Computed values

Within HSEsol, a (001)-oriented surface of Ti-Ni-Al compound Ti4NiAl7 in Immm (12.0-Å-thick slab) is found to have a work function of 4.3 eV.